Computed values

1. Ge$_{2}$Au$_{2}$Te$_{5}$ (P3m1, trigonal), ordered P3m1 structure with 14% unlike-atom pairs: DFT (PBEsol) ΔE$_{f}$ -0.08 eV/atom
2. VMoTa$_{2}$C$_{4}$ (C2/m, monoclinic), under biaxial strain of +1% in the (001) plane: PW91 near-Fermi-level density of states (DOS, window half-width ≈ 0.2 eV) 0.406 states/eV per atom
3. SnRbI$_{3}$ (Pm-3m, cubic): r2SCAN meta-GGA calculated smallest direct gap 0.468 eV
4. L10 PtPd: DFT (PBE) (remark: without LO-TO splitting) top zone-centre optical mode 200 1/cm